Relaxed structures from a DFT study of Si on Te's site in Mg3CdTe4 (P-43m)

They can include metastable forms and reference structures, such as a clean host or a free molecule. Learned potentials proposed many of the starting structures, and made any amorphous part.

A periodic cell (Cd12Mg36SiTe47, charge +4), relaxed in r2SCAN+rVV10 with forces of up to 0.12 eV/Å left:
96
Lattice="6.4584 12.9167 6.4584 6.4584 6.4584 -12.9167 -6.4584 12.9167 -6.4584" pbc="T T T"
Si 3.021 22.399 -16.293
Te 4.765 21.183 -14.599
Te 1.564 17.75 -14.532
Mg 3.19 16.11 -12.95
Cd -0.014 19.364 -12.815
Mg 3.243 22.607 -12.638
Te 4.856 11.306 -11.361
Te 1.634 14.538 -11.306
Te -1.657 17.717 -11.257
Te 4.768 17.747 -11.324
Te 1.61 20.978 -11.198
Te 4.877 24.248 -11.237
Mg 3.211 12.895 -9.749
Mg 9.695 13.174 -9.668
Mg -0.01 16.093 -9.74
Mg 6.465 16.226 -9.695
Mg 6.462 29.009 -9.704
Mg 3.254 19.36 -9.643
Mg 6.44 22.609 -9.622
Mg 3.237 25.804 -9.617
Mg 6.131 9.986 -9.394
Te 4.832 14.554 -8.186
Te 4.843 8.028 -8.078
Te 8.277 11.222 -8.131
Te 1.687 11.255 -8.14
Te -1.603 14.486 -8.096
Te 1.626 17.67 -8.109
Te 8.103 17.789 -8.114
Te 4.804 21.006 -8.068
Te 1.629 24.18 -8.055
Te 8.096 24.203 -8.083
Te 4.823 27.481 -8.092
Mg -2.897 16.488 -6.857
Cd 0.313 19.692 -6.759
Mg 3.202 9.643 -6.488
Cd 0.117 12.909 -6.478
Mg 3.3 16.164 -6.475
Mg 9.656 16.183 -6.471
Cd 6.469 19.396 -6.457
Cd 6.443 25.831 -6.478
Mg 3.253 22.624 -6.426
Mg 9.633 22.599 -6.444
Cd 6.215 13.2 -6.21
Te 1.619 8.091 -4.851
Te 4.837 11.216 -4.861
Te -1.609 11.304 -4.901
Te 1.728 14.533 -4.854
Te 8.161 14.541 -4.806
Te 4.873 17.723 -4.841
Te 11.261 17.728 -4.777
Te 1.666 21.006 -4.766
Te 8.078 21.026 -4.816
Te 4.838 24.215 -4.818
Te -1.744 17.631 -4.616
Mg 3.176 6.446 -3.284
Mg -0.027 9.655 -3.282
Mg -0.006 22.643 -3.268
Mg 3.219 25.851 -3.293
Mg 6.456 9.708 -3.182
Mg 3.301 12.903 -3.235
Mg 0.261 16.142 -3.217
Mg 6.5 16.159 -3.222
Mg 3.308 19.341 -3.231
Mg 9.632 19.392 -3.248
Mg 6.445 22.614 -3.232
Mg -2.937 12.578 -2.937
Te -1.665 8.119 -1.677
Te 4.75 8.089 -1.652
Te 1.628 11.279 -1.715
Te 4.858 14.549 -1.665
Te 1.687 24.186 -1.662
Te 1.56 4.865 -1.642
Te 1.683 17.783 -1.599
Te 8.105 17.754 -1.634
Te 4.827 21.024 -1.645
Te -1.583 21.073 -1.59
Cd -0.014 6.588 -0.025
Mg 3.25 9.759 -0.008
Cd 6.472 12.941 -0.005
Mg 3.305 16.154 -0.032
Mg 9.689 16.154 -0.024
Cd 0.031 19.404 0.018
Cd 6.444 19.374 -0.029
Mg 3.22 22.554 0.001
Cd 0.268 12.691 0.235
Te 1.622 8.176 1.608
Te 4.82 11.334 1.629
Te 1.627 14.644 1.612
Te 8.107 14.567 1.611
Te 4.838 17.749 1.625
Te 1.661 21.005 1.654
Mg 3.206 12.972 3.191
Mg 6.473 16.139 3.161
Mg 3.232 19.336 3.225
Te 4.799 14.62 4.792
Cd 6.064 12.539 6.059

A periodic cell (Cd6Mg18SiTe23, charge +3, atomic moments summing to 0.4 μB), relaxed in r2SCAN+rVV10 with forces of up to 0.18 eV/Å left:
48
Lattice="6.4584 -6.4584 6.4584 6.4584 -6.4584 -6.4584 6.4584 12.9167 0" pbc="T T T"
Te 11.269 -1.566 -4.772
Te 8.126 1.739 -4.798
Te 11.415 4.849 -4.831
Mg 9.685 6.496 -3.263
Mg 12.969 -3.111 -3.204
Mg 9.686 0.109 -3.226
Mg 12.952 3.088 -3.205
Mg 9.978 -6.582 -2.954
Mg 6.093 -2.729 -2.902
Te 11.139 -11.052 -1.759
Te 8.031 -8.029 -1.698
Te 4.88 -4.836 -1.695
Te 4.811 1.709 -1.665
Te 8.147 4.854 -1.667
Te 11.266 -4.642 -1.618
Te 14.582 -1.562 -1.56
Te 8.125 -1.529 -1.602
Te 11.282 1.663 -1.588
Te 1.663 -1.615 -1.533
Mg 3.531 3.729 -0.386
Cd 6.45 6.416 -0.065
Cd 6.448 -6.415 0.046
Cd 12.912 -6.244 0.042
Mg 16.173 -3.219 -0.025
Cd 12.902 0.036 0.048
Cd 6.531 0.202 -0.026
Mg 9.729 3.311 0.011
Mg 16.049 3.322 0.043
Mg 9.724 9.504 0.023
Mg 9.667 -3.13 0.077
Si 1.513 -1.24 1.381
Te 4.76 -1.517 1.487
Te 11.194 -7.923 1.58
Te 8.035 -4.743 1.629
Te 8.091 1.776 1.642
Te 8.075 8.002 1.609
Te 11.256 -1.553 1.686
Te 14.563 1.682 1.653
Te 11.343 4.857 1.679
Mg 6.432 -3.104 3.135
Mg 9.625 -6.312 3.23
Mg 12.93 -3.144 3.202
Mg 9.629 0.102 3.199
Mg 9.673 6.431 3.22
Mg 12.886 3.179 3.257
Te 7.946 -1.484 4.792
Te 11.27 1.629 4.839
Cd 12.519 6.463 6.048

A periodic cell (Cd6Mg18SiTe23, charge +3, net moment 1 μB), relaxed in HSE06 with forces of up to 0.16 eV/Å left:
48
Lattice="6.4584 -6.4584 6.4584 6.4584 -6.4584 -6.4584 6.4584 12.9167 0" pbc="T T T"
Te 11.224 4.808 -4.795
Te 11.204 -1.733 -4.687
Si 9.682 -3.634 -3.625
Mg 9.563 6.443 -3.29
Mg 9.893 -6.671 -3.201
Mg 9.61 0.113 -3.198
Mg 12.872 3.219 -3.238
Mg 5.905 -2.828 -2.855
Te 8.038 -8.023 -1.726
Te 11.243 -4.718 -1.722
Te 8.066 -1.653 -1.691
Te 4.831 1.486 -1.708
Te 17.657 1.688 -1.672
Te 8.067 4.718 -1.674
Te 14.57 -1.598 -1.598
Te 11.262 1.638 -1.643
Te 11.149 8.019 -1.631
Cd 6.638 6.605 -0.266
Mg 3.43 3.189 -0.165
Mg 15.972 3.201 -0.064
Mg 9.606 -3.197 0.046
Mg 16.117 -3.234 0.005
Cd 6.489 0.01 0.023
Cd 12.849 -0.019 -0.018
Mg 9.705 3.215 0.009
Cd 12.861 6.445 -0.019
Mg 9.575 9.599 0.031
Cd 13.077 -6.657 0.142
Te 11.116 -8.061 1.522
Te 4.842 -1.712 1.522
Te 8.016 -4.824 1.572
Te 14.488 -4.8 1.601
Te 11.238 -1.654 1.612
Te 8.133 1.577 1.625
Te 14.463 1.619 1.599
Te 11.265 4.825 1.623
Te 8.002 8.037 1.669
Mg 9.544 -6.439 3.162
Mg 6.425 -3.279 3.186
Mg 12.826 -3.249 3.197
Mg 9.669 -0.076 3.241
Mg 6.681 3.231 3.227
Mg 12.848 3.185 3.191
Mg 9.667 6.439 3.191
Te 8.085 -1.764 4.843
Te 11.2 1.608 4.819
Te 14.537 4.768 4.79
Cd 12.482 6.081 6.051

A periodic cell (Cd6Mg18SiTe23, charge +1, net moment 3 μB), relaxed in HSE06:
48
Lattice="6.4584 -6.4584 6.4584 6.4584 -6.4584 -6.4584 6.4584 12.9167 0" pbc="T T T"
Si 8.03 -4.886 -4.9
Te 11.293 -1.66 -4.803
Te 8.095 1.639 -4.821
Te 11.278 4.854 -4.8
Mg 9.761 -6.521 -3.188
Mg 6.382 -3.173 -3.193
Mg 9.705 0.012 -3.244
Mg 6.459 3.226 -3.219
Mg 12.905 3.215 -3.24
Mg 9.632 6.474 -3.232
Te 8.053 -8.054 -1.665
Te 11.29 -4.813 -1.663
Te 8.135 -1.681 -1.677
Te 11.277 8.079 -1.653
Te 11.28 -11.232 -1.618
Te 1.646 -1.611 -1.614
Te 14.558 -1.623 -1.624
Te 4.838 1.586 -1.623
Te 11.285 1.632 -1.634
Te 8.093 4.813 -1.624
Mg 3.318 3.273 -0.059
Cd 12.932 -6.436 -0.007
Mg 9.711 -3.245 0.011
Mg 16.146 -3.219 0.001
Cd 6.521 -0.034 -0.023
Cd 12.912 0.004 0.006
Mg 9.699 3.224 0.007
Mg 16.094 3.261 -0.009
Cd 6.468 6.447 -0.001
Cd 12.897 6.472 0.018
Mg 9.682 9.671 0.001
Te 11.282 -8.084 1.597
Te 8.093 -4.823 1.629
Te 4.833 -1.632 1.599
Te 11.292 -1.645 1.639
Te 8.123 1.595 1.632
Te 14.522 1.668 1.636
Te 11.275 4.84 1.644
Te 8.092 8.088 1.637
Mg 9.686 -6.456 3.214
Mg 6.468 -3.224 3.217
Mg 9.716 -0.019 3.248
Mg 6.516 3.217 3.22
Mg 12.886 3.244 3.249
Mg 9.688 6.465 3.243
Te 8.086 -1.654 4.846
Te 11.284 1.63 4.851
Cd 12.842 6.419 6.403

A periodic cell (Cd6Mg18SiTe23, net moment 2 μB), relaxed in HSE06:
48
Lattice="6.4584 -6.4584 6.4584 6.4584 -6.4584 -6.4584 6.4584 12.9167 0" pbc="T T T"
Cd 6.362 -6.243 -6.258
Si 8.103 -4.899 -4.91
Te 11.351 -1.621 -4.795
Te 8.094 1.607 -4.817
Te 11.224 4.819 -4.823
Mg 9.793 -6.337 -3.313
Mg 6.393 -3.316 -3.325
Mg 12.91 3.264 -3.254
Mg 9.707 -0.015 -3.227
Mg 6.454 3.211 -3.231
Mg 9.641 6.455 -3.239
Te 8.098 -7.973 -1.742
Te 8.101 -1.741 -1.731
Te 11.355 -4.819 -1.615
Te 14.566 -1.623 -1.629
Te 4.845 1.587 -1.631
Te 11.301 1.636 -1.643
Te 17.68 1.659 -1.65
Te 8.084 4.803 -1.626
Te 11.242 8.095 -1.646
Te 1.538 -1.526 -1.534
Cd 6.514 -0.073 -0.064
Mg 16.076 3.283 -0.07
Cd 12.943 -6.513 0.01
Cd 6.455 -6.438 -0.024
Mg 9.698 -3.254 -0.01
Mg 16.134 -3.251 -0.006
Mg 3.2 -3.168 -0.022
Cd 12.923 0.009 0.01
Mg 9.7 3.208 0.005
Cd 6.477 6.479 -0.018
Mg 3.345 3.144 0.127
Te 11.237 -8.105 1.613
Te 8.092 -4.828 1.634
Te 4.864 -1.635 1.618
Te 11.283 -1.648 1.627
Te 8.115 1.567 1.621
Te 14.53 1.686 1.634
Te 11.291 4.833 1.615
Te 8.096 8.117 1.619
Mg 6.524 3.213 3.225
Mg 9.681 6.461 3.202
Mg 9.645 -6.484 3.263
Mg 6.464 -3.243 3.258
Mg 9.683 -0.061 3.267
Mg 12.917 3.283 3.272
Te 11.276 1.625 4.813
Te 8.142 -1.739 4.915

A periodic cell (Cd6Mg18SiTe23, charge -1, net moment 1 μB), relaxed in HSE06:
48
Lattice="6.4584 -6.4584 6.4584 6.4584 -6.4584 -6.4584 6.4584 12.9167 0" pbc="T T T"
Cd 6.632 -6.292 -6.241
Te 11.268 4.819 -4.865
Si 7.951 -4.745 -4.755
Te 11.314 -1.636 -4.813
Te 8.077 1.609 -4.836
Mg 9.709 -6.247 -3.504
Mg 6.463 -3.252 -3.314
Mg 9.71 6.461 -3.259
Mg 12.933 -3.22 -3.202
Mg 9.69 -0.01 -3.232
Mg 6.449 3.209 -3.228
Mg 12.91 3.287 -3.239
Te 8.15 -7.973 -1.774
Te 11.307 -4.848 -1.648
Te 8.097 -1.642 -1.649
Te 14.577 -1.625 -1.632
Te 4.826 1.61 -1.626
Te 11.289 1.644 -1.642
Te 17.749 1.59 -1.611
Te 8.099 4.816 -1.649
Te 11.245 8.126 -1.637
Mg 9.676 -9.638 -0.103
Cd 6.476 -6.443 -0.077
Cd 12.911 -6.529 -0.012
Mg 9.686 -3.254 -0.029
Mg 16.148 -3.25 0.002
Mg 3.196 -3.196 -0.011
Cd 6.482 -0.026 -0.007
Cd 12.92 0.005 0.004
Mg 9.677 3.208 0.011
Cd 6.467 6.463 -0.01
Mg 3.258 3.001 0.236
Te 11.206 -8.073 1.63
Te 8.077 -4.818 1.626
Te 4.854 -1.656 1.635
Te 11.275 -1.651 1.628
Te 14.569 1.662 1.597
Te 11.298 4.83 1.59
Te 8.085 8.103 1.646
Te 8.1 1.606 1.673
Mg 12.918 3.227 3.21
Mg 9.717 6.471 3.212
Mg 9.629 -6.474 3.257
Mg 6.451 -3.255 3.279
Mg 9.647 -0.09 3.285
Te 11.268 1.61 4.796
Te 14.473 4.832 4.843
Te 8.15 -1.775 4.942

A periodic cell (Cd6Mg18SiTe23, charge +1, net moment 1 μB), relaxed in HSE06:
48
Lattice="6.4584 -6.4584 6.4584 6.4584 -6.4584 -6.4584 6.4584 12.9167 0" pbc="T T T"
Si 5.726 -5.464 -5.477
Te 11.293 5.069 -4.892
Te 11.345 -1.627 -4.756
Te 8.169 1.694 -4.832
Mg 6.034 -3.426 -3.445
Mg 9.911 -6.416 -3.332
Mg 12.907 3.331 -3.261
Mg 9.637 -0.043 -3.214
Mg 9.558 6.497 -3.195
Te 7.989 -1.898 -1.895
Te 8.094 -7.91 -1.783
Te 11.357 -4.804 -1.652
Te 4.933 1.529 -1.659
Te 11.252 1.693 -1.699
Te 14.514 -1.586 -1.609
Te 8.039 4.813 -1.605
Te 1.64 -1.533 -1.511
Te 11.196 8.011 -1.548
Te 17.774 1.59 -1.41
Mg 9.575 -9.561 -0.078
Mg 9.649 -3.243 -0.074
Mg 16.165 -3.15 -0.058
Cd 6.575 -0.193 -0.089
Cd 6.483 -6.454 0.05
Cd 13.026 -6.414 -0.018
Mg 3.222 -3.214 0.02
Cd 12.863 0.092 0.006
Mg 9.675 3.225 0.017
Mg 3.495 3.142 0.062
Cd 6.495 6.496 0.057
Cd 1.909 0.545 0.568
Te 11.225 -7.988 1.5
Te 11.25 -1.637 1.576
Te 8.124 1.517 1.604
Te 14.512 1.739 1.628
Te 8.125 -4.828 1.657
Te 4.96 -1.759 1.668
Te 11.283 4.835 1.66
Te 8.122 8.13 1.716
Mg 9.687 -6.5 3.246
Mg 12.909 -3.213 3.18
Mg 6.56 3.198 3.201
Mg 9.724 -0.051 3.281
Mg 12.918 3.302 3.313
Mg 9.699 6.434 3.288
Mg 6.572 -3.299 3.368
Te 11.305 1.644 4.862
Te 8.209 -1.745 4.976

A periodic cell (Cd6Mg18SiTe23, charge +4), relaxed in DD-RSH-CAM:
48
Lattice="6.4584 -6.4584 6.4584 6.4584 -6.4584 -6.4584 6.4584 12.9167 0" pbc="T T T"
Te 11.208 4.805 -4.777
Te 11.207 -1.782 -4.707
Si 9.591 -3.56 -3.536
Mg 9.691 0.172 -3.274
Mg 12.862 3.217 -3.251
Mg 9.555 6.434 -3.274
Mg 9.919 -6.776 -3.019
Mg 5.897 -2.947 -2.943
Te 8.275 -1.914 -1.942
Te 11.268 -4.701 -1.761
Te 4.794 1.515 -1.756
Te 17.66 1.694 -1.669
Te 8.046 4.74 -1.652
Te 14.462 4.837 -1.67
Te 14.579 -1.605 -1.611
Te 11.277 1.633 -1.64
Te 11.144 7.998 -1.611
Mg 3.494 3.453 -0.387
Cd 6.643 6.652 -0.246
Mg 16.124 -3.216 0.001
Cd 12.879 -0.021 -0.022
Mg 15.965 3.156 -0.043
Mg 9.736 3.263 -0.044
Cd 12.833 6.412 0.011
Mg 9.548 9.583 0.006
Mg 9.688 -3.275 0.13
Cd 13.073 -6.656 0.2
Cd 6.205 0.246 0.254
Te 11.102 -8.079 1.528
Te 8.018 -4.846 1.577
Te 14.501 -4.785 1.606
Te 4.792 -1.736 1.551
Te 11.259 -1.652 1.625
Te 8.19 1.588 1.563
Te 14.46 1.607 1.63
Te 11.247 4.803 1.655
Te 8.02 8.053 1.689
Mg 9.505 -6.491 3.167
Mg 6.424 -3.31 3.177
Mg 12.868 -3.23 3.196
Mg 9.69 -0.048 3.212
Mg 6.739 3.225 3.198
Mg 12.843 3.172 3.205
Mg 9.673 6.445 3.202
Te 8.009 -1.659 4.756
Te 11.182 1.612 4.826
Te 14.517 4.753 4.803
Cd 12.477 6.087 6.077

A periodic cell (Cd6Mg18SiTe23, charge +3, net moment 1 μB), relaxed in DD-RSH-CAM with forces of up to 0.16 eV/Å left:
48
Lattice="6.4584 -6.4584 6.4584 6.4584 -6.4584 -6.4584 6.4584 12.9167 0" pbc="T T T"
Te 11.22 4.803 -4.792
Te 11.207 -1.736 -4.689
Si 9.663 -3.628 -3.635
Mg 9.565 6.437 -3.285
Mg 9.906 -6.7 -3.175
Mg 9.613 0.11 -3.202
Mg 12.868 3.216 -3.238
Mg 5.901 -2.831 -2.857
Te 11.234 -4.712 -1.73
Te 8.072 -1.666 -1.701
Te 4.834 1.493 -1.717
Te 17.654 1.694 -1.677
Te 8.067 4.719 -1.672
Te 14.495 4.877 -1.719
Te 14.577 -1.602 -1.6
Te 11.255 1.638 -1.645
Te 11.142 8.024 -1.631
Mg 3.442 3.22 -0.196
Cd 6.619 6.591 -0.246
Mg 15.978 3.196 -0.057
Mg 16.118 -3.239 0.006
Cd 6.491 0.013 0.023
Cd 12.851 -0.018 -0.016
Mg 9.704 3.219 0.005
Cd 12.857 6.444 -0.016
Mg 9.571 9.602 0.032
Cd 13.056 -6.636 0.125
Mg 9.608 -3.197 0.056
Te 11.113 -8.062 1.526
Te 4.843 -1.718 1.525
Te 8.022 -4.824 1.578
Te 14.493 -4.803 1.602
Te 11.238 -1.658 1.62
Te 8.138 1.585 1.625
Te 14.471 1.618 1.608
Te 11.258 4.821 1.629
Te 8.003 8.042 1.671
Mg 9.545 -6.442 3.166
Mg 6.43 -3.28 3.187
Mg 12.84 -3.25 3.194
Mg 9.673 -0.067 3.236
Mg 6.686 3.231 3.228
Mg 12.848 3.183 3.189
Mg 9.663 6.442 3.191
Te 8.083 -1.748 4.83
Te 11.199 1.612 4.816
Te 14.538 4.763 4.787
Cd 12.486 6.088 6.058

A periodic cell (Cd6Mg18SiTe23, charge +2), relaxed in DD-RSH-CAM:
48
Lattice="6.4584 -6.4584 6.4584 6.4584 -6.4584 -6.4584 6.4584 12.9167 0" pbc="T T T"
Si 5.926 -5.403 -5.402
Te 8.218 1.786 -4.771
Te 11.272 5.164 -4.83
Te 11.31 -1.576 -4.719
Mg 6.029 -3.38 -3.408
Mg 12.841 3.351 -3.264
Mg 9.613 0.002 -3.163
Mg 9.512 6.497 -3.099
Mg 10.139 -6.797 -2.789
Te 2.068 -2.005 -1.99
Te 7.963 -1.853 -1.862
Te 11.24 1.714 -1.674
Te 11.34 -4.706 -1.602
Te 14.497 -1.619 -1.639
Te 4.88 1.556 -1.602
Te 7.979 4.824 -1.551
Te 14.484 4.889 -1.643
Te 11.285 7.939 -1.537
Te 11.313 -11.277 -1.324
Mg 3.686 3.639 -0.341
Cd 1.189 -0.222 -0.21
Cd 6.604 -0.136 -0.057
Cd 13.094 -6.25 0.016
Mg 9.599 -3.177 -0.024
Mg 16.184 -3.065 -0.03
Cd 12.847 0.034 -0.042
Mg 9.682 3.282 0.012
Mg 16.008 3.32 0.052
Cd 6.507 6.55 0.13
Mg 9.809 9.549 0.087
Cd 6.495 -6.474 0.165
Te 11.325 -7.963 1.421
Te 11.238 -1.627 1.609
Te 8.131 1.585 1.58
Te 14.498 1.628 1.623
Te 8.109 -4.779 1.709
Te 4.913 -1.698 1.673
Te 11.236 4.858 1.725
Te 8.131 8.176 1.781
Mg 9.831 -6.415 3.095
Mg 12.888 -3.202 3.208
Mg 9.739 0.053 3.228
Mg 6.539 3.2 3.158
Mg 12.827 3.158 3.206
Mg 6.5 -3.285 3.376
Mg 9.693 6.474 3.372
Te 8.115 -1.571 4.836
Te 11.28 1.661 4.924

A periodic cell (Cd6Mg18SiTe23, charge +1, net moment 3 μB), relaxed in DD-RSH-CAM with forces of up to 0.11 eV/Å left:
48
Lattice="6.4584 -6.4584 6.4584 6.4584 -6.4584 -6.4584 6.4584 12.9167 0" pbc="T T T"
Si 8.04 -4.875 -4.888
Te 11.289 -1.665 -4.798
Te 8.098 1.643 -4.818
Te 11.273 4.849 -4.796
Mg 9.769 -6.528 -3.181
Mg 6.374 -3.167 -3.186
Mg 9.706 0.013 -3.245
Mg 6.46 3.227 -3.22
Mg 12.904 3.215 -3.24
Mg 9.631 6.473 -3.233
Te 11.286 -4.807 -1.667
Te 8.141 -1.685 -1.682
Te 14.515 4.857 -1.668
Te 11.271 8.082 -1.656
Te 11.273 -11.228 -1.624
Te 1.651 -1.617 -1.62
Te 14.561 -1.628 -1.627
Te 4.837 1.59 -1.628
Te 11.281 1.636 -1.638
Te 8.096 4.809 -1.627
Mg 3.324 3.279 -0.067
Cd 12.933 -6.435 -0.008
Mg 9.711 -3.244 0.012
Mg 16.146 -3.22 0.001
Cd 6.522 -0.033 -0.023
Cd 12.912 0.003 0.005
Mg 9.699 3.225 0.008
Mg 16.094 3.26 -0.009
Cd 6.467 6.447 -0.001
Cd 12.896 6.471 0.019
Mg 9.681 9.671 0.001
Te 11.277 -8.087 1.599
Te 8.097 -4.819 1.633
Te 4.831 -1.638 1.601
Te 11.289 -1.65 1.643
Te 8.127 1.6 1.635
Te 14.526 1.672 1.64
Te 11.271 4.835 1.648
Te 8.095 8.092 1.641
Mg 9.686 -6.455 3.215
Mg 6.468 -3.224 3.217
Mg 9.716 -0.018 3.247
Mg 6.517 3.217 3.22
Mg 12.886 3.243 3.249
Mg 9.687 6.464 3.242
Te 8.09 -1.657 4.84
Te 11.28 1.634 4.847
Cd 12.836 6.413 6.397

A periodic cell (Cd6Mg18SiTe23, net moment 2 μB), relaxed in DD-RSH-CAM:
48
Lattice="6.4584 -6.4584 6.4584 6.4584 -6.4584 -6.4584 6.4584 12.9167 0" pbc="T T T"
Cd 6.354 -6.248 -6.264
Si 8.11 -4.892 -4.901
Te 11.348 -1.624 -4.791
Te 8.098 1.611 -4.814
Te 11.218 4.813 -4.816
Mg 9.799 -6.34 -3.312
Mg 6.387 -3.314 -3.322
Mg 12.911 3.263 -3.252
Mg 9.707 -0.014 -3.228
Mg 6.455 3.211 -3.232
Mg 9.639 6.455 -3.238
Te 8.103 -7.977 -1.747
Te 8.106 -1.747 -1.737
Te 17.674 1.666 -1.656
Te 11.353 -4.813 -1.617
Te 14.569 -1.628 -1.633
Te 4.844 1.59 -1.636
Te 11.296 1.639 -1.646
Te 8.086 4.798 -1.629
Te 11.235 8.098 -1.648
Te 1.544 -1.53 -1.539
Cd 6.516 -0.073 -0.065
Mg 16.075 3.283 -0.069
Cd 12.944 -6.513 0.01
Cd 6.454 -6.438 -0.024
Mg 9.698 -3.254 -0.009
Mg 16.134 -3.251 -0.006
Mg 3.2 -3.169 -0.02
Cd 12.922 0.008 0.01
Mg 9.699 3.208 0.006
Cd 6.477 6.479 -0.019
Mg 3.35 3.146 0.123
Te 11.231 -8.107 1.616
Te 8.096 -4.825 1.637
Te 11.28 -1.652 1.63
Te 4.862 -1.64 1.621
Te 8.119 1.571 1.625
Te 14.533 1.69 1.639
Te 11.286 4.829 1.619
Te 8.099 8.121 1.623
Mg 6.524 3.214 3.224
Mg 9.68 6.46 3.202
Mg 9.646 -6.482 3.262
Mg 6.465 -3.243 3.258
Mg 9.684 -0.061 3.266
Mg 12.916 3.283 3.272
Te 11.271 1.628 4.809
Te 8.147 -1.743 4.911

A periodic cell (Cd6Mg18SiTe23, charge -1, net moment 1 μB), relaxed in DD-RSH-CAM:
48
Lattice="6.4584 -6.4584 6.4584 6.4584 -6.4584 -6.4584 6.4584 12.9167 0" pbc="T T T"
Cd 6.613 -6.305 -6.248
Si 7.957 -4.746 -4.758
Te 11.317 -1.633 -4.806
Te 8.084 1.611 -4.834
Te 11.257 4.808 -4.848
Mg 9.71 -6.254 -3.494
Mg 6.463 -3.251 -3.314
Mg 9.703 6.463 -3.259
Mg 12.937 -3.223 -3.206
Mg 9.692 -0.01 -3.229
Mg 6.45 3.206 -3.228
Mg 12.911 3.281 -3.238
Te 8.146 -7.982 -1.77
Te 11.308 -4.84 -1.651
Te 8.099 4.813 -1.652
Te 8.102 -1.642 -1.646
Te 14.576 -1.629 -1.636
Te 4.825 1.611 -1.624
Te 11.288 1.646 -1.642
Te 17.738 1.602 -1.621
Te 11.241 8.122 -1.64
Mg 9.674 -9.638 -0.097
Cd 6.474 -6.443 -0.074
Cd 12.911 -6.527 -0.013
Mg 9.688 -3.254 -0.028
Mg 3.2 -3.2 -0.012
Mg 16.148 -3.249 0.001
Cd 6.486 -0.026 -0.009
Cd 12.92 0.002 0.001
Mg 9.68 3.212 0.008
Cd 6.469 6.461 -0.01
Mg 3.26 3.012 0.234
Te 11.206 -8.072 1.629
Te 8.079 -4.815 1.63
Te 4.851 -1.653 1.631
Te 11.275 -1.654 1.631
Te 14.562 1.665 1.599
Te 11.292 4.828 1.598
Te 8.086 8.103 1.644
Te 8.109 1.608 1.671
Mg 12.915 3.229 3.214
Mg 9.713 6.471 3.214
Mg 9.634 -6.469 3.254
Mg 6.449 -3.25 3.276
Mg 9.655 -0.087 3.283
Te 11.268 1.612 4.799
Te 14.487 4.827 4.836
Te 8.15 -1.768 4.932

A periodic cell (Cd6Mg18SiTe23, charge -2), relaxed in DD-RSH-CAM:
48
Lattice="6.4584 -6.4584 6.4584 6.4584 -6.4584 -6.4584 6.4584 12.9167 0" pbc="T T T"
Cd 6.77 -6.172 -6.175
Te 11.294 4.829 -4.872
Te 8.111 1.614 -4.835
Si 8.193 -4.723 -4.711
Mg 9.54 -6.343 -3.357
Mg 6.577 -3.37 -3.359
Mg 12.853 -3.237 -3.231
Mg 9.678 -0.053 -3.228
Mg 12.892 3.27 -3.237
Mg 9.744 6.438 -3.242
Te 14.549 -1.655 -1.662
Te 4.813 1.658 -1.661
Te 8.092 4.825 -1.657
Te 11.289 -4.858 -1.616
Te 8.06 -1.624 -1.615
Te 11.271 1.626 -1.644
Te 14.572 4.785 -1.626
Te 11.257 8.113 -1.626
Cd 6.473 -6.452 -0.053
Mg 9.737 -9.714 -0.022
Cd 12.908 -6.518 -0.005
Mg 3.217 -3.182 -0.02
Mg 9.672 -3.245 -0.038
Mg 16.162 -3.229 0.004
Cd 6.403 -0.004 -0.004
Cd 12.932 -0.005 -0.014
Mg 9.676 3.229 -0.011
Cd 6.456 6.467 0.01
Mg 3.071 3.079 0.109
Te 8.091 -4.827 1.635
Te 11.281 -1.642 1.616
Te 14.567 1.617 1.634
Te 8.075 1.656 1.629
Te 4.819 4.827 1.597
Te 11.276 4.821 1.616
Te 8.088 8.114 1.638
Te 11.266 -8.11 1.66
Te 4.812 -1.644 1.661
Mg 9.676 -6.485 3.243
Mg 12.92 -3.255 3.21
Mg 6.426 -3.248 3.242
Mg 9.663 -0.005 3.205
Mg 12.942 3.244 3.217
Mg 9.698 6.481 3.227
Te 8.111 -1.646 4.79
Te 11.279 1.633 4.788
Te 14.505 4.836 4.826
Te 11.304 8.033 4.833

A periodic cell (Cd6Mg18SiTe23, charge +1, net moment 1 μB), relaxed in DD-RSH-CAM:
48
Lattice="6.4584 -6.4584 6.4584 6.4584 -6.4584 -6.4584 6.4584 12.9167 0" pbc="T T T"
Si 5.712 -5.465 -5.477
Te 11.291 5.074 -4.888
Te 11.345 -1.628 -4.751
Te 8.174 1.701 -4.83
Mg 6.031 -3.425 -3.444
Mg 9.917 -6.42 -3.321
Mg 12.905 3.332 -3.263
Mg 9.638 -0.042 -3.216
Mg 9.555 6.496 -3.194
Te 7.994 -1.903 -1.9
Te 8.097 -7.917 -1.786
Te 11.357 -4.797 -1.653
Te 4.93 1.534 -1.661
Te 11.249 1.697 -1.703
Te 14.52 -1.59 -1.612
Te 8.041 4.807 -1.609
Te 11.189 8.013 -1.552
Te 1.648 -1.545 -1.523
Te 17.772 1.593 -1.406
Mg 9.574 -9.561 -0.077
Mg 9.648 -3.244 -0.073
Mg 16.168 -3.146 -0.056
Cd 6.576 -0.193 -0.089
Cd 6.482 -6.454 0.049
Cd 13.027 -6.414 -0.015
Mg 3.223 -3.218 0.022
Cd 12.863 0.091 0.005
Mg 9.676 3.225 0.017
Mg 3.502 3.153 0.057
Cd 6.495 6.497 0.056
Cd 1.909 0.534 0.557
Te 11.22 -7.993 1.503
Te 11.247 -1.642 1.58
Te 8.128 1.523 1.608
Te 14.517 1.743 1.632
Te 8.127 -4.824 1.661
Te 4.955 -1.763 1.673
Te 11.277 4.833 1.664
Te 8.127 8.133 1.723
Mg 9.688 -6.498 3.243
Mg 12.909 -3.213 3.179
Mg 6.561 3.2 3.202
Mg 9.725 -0.05 3.28
Mg 12.914 3.3 3.31
Mg 9.701 6.435 3.292
Mg 6.57 -3.301 3.369
Te 11.299 1.648 4.859
Te 8.211 -1.747 4.969
